compound, symmetry, functional, shear modulus (Hill average) [GPa], Young's modulus (Hill average) [GPa], elastic constant C11 [GPa], elastic constant C12 [GPa], elastic constant C13 [GPa], elastic constant C33 [GPa]
hexagonal Hf3PtAl3Si2, P-62m, MACE-MPA-0 (machine-learned potential), 68.25, 178.6, 219.0, 118.2, 123.4, 234.6